Computed values

| Formula | Symmetry | System | Functional | DOS near E_F (about ±0.2 eV) [states/eV per atom] |
|---|---|---|---|---|
| HfIrIn | P-62m | (10-10) surface, 15.5 Å film | PBEsol | 0.568 |